First-principles data

Crystal; Symmetry; Functional; Result
tetragonal NaZn2O2; I4/mmm, #139; r2SCAN, for the best-conducting or the mean polarisation; "threshold energy for interband transitions to give ε″ = 1 (most conductive or averaged polarisation) 4.30 eV; lowest plasmon energy for the electric field along the most conductive direction or averaged over directions 2.22 eV"
rhombohedral Y2NS; R-3m, #166; r2SCAN, for the best-conducting or the mean polarisation; "threshold energy for interband transitions to give ε″ = 1 (most conductive or averaged polarisation) 0.60 eV; lowest plasmon energy for the electric field along the most conductive direction or averaged over directions 2.33 eV"
rhombohedral InGaVO4; R3m, #160; r2SCAN, for the best-conducting or the mean polarisation; "threshold energy for interband transitions to give ε″ = 1 (most conductive or averaged polarisation) 0.97 eV; lowest plasmon energy for the electric field along the most conductive direction or averaged over directions 2.49 eV"
trigonal Ca2YS3; P-3m1, #164; r2SCAN+rVV10, for the best-conducting or the mean polarisation; "threshold energy for interband transitions to give ε″ = 1 (most conductive or averaged polarisation) 0.96 eV; lowest plasmon energy for the electric field along the most conductive direction or averaged over directions 1.92 eV"
hexagonal Ba3ScTe5; P63/mcm, #193; r2SCAN, for the best-conducting or the mean polarisation; threshold energy for interband transitions to give ε″ = 1 (most conductive or averaged polarisation) 0.36 eV
trigonal Sc2SbI2; P-3m1, #164; r2SCAN, for the best-conducting or the mean polarisation; "threshold energy for interband transitions to give ε″ = 1 (most conductive or averaged polarisation) 1.07 eV; lowest plasmon energy for the electric field along the most conductive direction or averaged over directions 1.05 eV"
CaInO2; R-3m; r2SCAN, for the best-conducting or the mean polarisation; "threshold energy for interband transitions to give ε″ = 1 (most conductive or averaged polarisation) 4.23 eV; lowest plasmon energy for the electric field along the most conductive direction or averaged over directions 1.48 eV"
triclinic C17H50Br; P1, #1; r2SCAN, for the best-conducting or the mean polarisation; threshold energy for interband transitions to give ε″ = 1 (most conductive or averaged polarisation) 0.43 eV
rhombohedral Mg5SiO4; R-3m, #166; r2SCAN, for the best-conducting or the mean polarisation; "threshold energy for interband transitions to give ε″ = 1 (most conductive or averaged polarisation) 1.23 eV; lowest plasmon energy for the electric field along the most conductive direction or averaged over directions 2.85 eV"
trigonal Y2Hg9Ge4F24; P-3, #147; r2SCAN+D4, for the best-conducting or the mean polarisation; threshold energy for interband transitions to give ε″ = 1 (most conductive or averaged polarisation) 0.69 eV
rhombohedral Mg3TaO2N2; R-3m, #166; r2SCAN, for the best-conducting or the mean polarisation; "threshold energy for interband transitions to give ε″ = 1 (most conductive or averaged polarisation) 2.82 eV; lowest plasmon energy for the electric field along the most conductive direction or averaged over directions 2.01 eV"
2H-NbSe2; P63/mmc; r2SCAN, for the best-conducting or the mean polarisation; threshold energy for interband transitions to give ε″ = 1 (most conductive or averaged polarisation) 0.96 eV
rhombohedral CaTaN2; R-3m, #166; r2SCAN, for the best-conducting or the mean polarisation; "threshold energy for interband transitions to give ε″ = 1 (most conductive or averaged polarisation) 0.62 eV; lowest plasmon energy for the electric field along the most conductive direction or averaged over directions 1.94 eV"
cubic KGa2F6; Fm-3m, #225; r2SCAN, for the best-conducting or the mean polarisation; "threshold energy for interband transitions to give ε″ = 1 (most conductive or averaged polarisation) 9.06 eV; lowest plasmon energy for the electric field along the most conductive direction or averaged over directions 2.45 eV"
TbAl2C2; P-3m1; r2SCAN, for the best-conducting or the mean polarisation; "threshold energy for interband transitions to give ε″ = 1 (most conductive or averaged polarisation) 1.22 eV; lowest plasmon energy for the electric field along the most conductive direction or averaged over directions 1.99 eV"
ZnB4N4; P-3m1; r2SCAN+rVV10, for the best-conducting or the mean polarisation; "threshold energy for interband transitions to give ε″ = 1 (most conductive or averaged polarisation) 2.11 eV; lowest plasmon energy for the electric field along the most conductive direction or averaged over directions 1.60 eV"